Calculated properties

formula  space group  theory  result  lab value
tetragonal potassium lithium aluminum fluoride K2LiAlF6  P4/mmm  r²SCAN  density 3.07 g/cm³; energy above competing phases 47 meV/atom; cohesive energy 4.66 eV/atom  K2LiAlF6 (high-temperature form, P3m1): density 2.996 g/cm³ (single crystal, directly measured density)
monoclinic iron osmium oxide FeOsO4  P2/c  r2SCAN+U  density 7.18 g/cm³; energy above competing phases 88 meV/atom  -
tetragonal chromium technetium fluoride CrTcF6  I4/mmm  r2SCAN+U  density 3.40 g/cm³  -
Li3AuCl4  P-1  r²SCAN  density 3.81 g/cm³; energy above competing phases 40 meV/atom; cohesive energy 3.26 eV/atom  -
CeIr5  P6/mmm  GGA-PBE  density 17.26 g/cm³; energy above competing phases 62 meV/atom; cohesive energy 7.18 eV/atom; states at Fermi level 1.28 per eV per atom  -
trigonal sodium cobalt tin oxide NaCoSnO4  P3  r²SCAN  density 5.96 g/cm³; energy above competing phases 77 meV/atom; cohesive energy 4.55 eV/atom  -
tetragonal TlCu(CN)2  P4/mmm  r²SCAN  density 4.43 g/cm³; energy above competing phases 303 meV/atom; cohesive energy 4.83 eV/atom  -
orthorhombic Fe3(PO4)2  Pbca  r2SCAN+U  density 3.56 g/cm³; energy above competing phases 57 meV/atom  Fe3(PO4)2 (sarcopside, P21/c): density 3.94 g/cm³ (calculated from X-ray cell)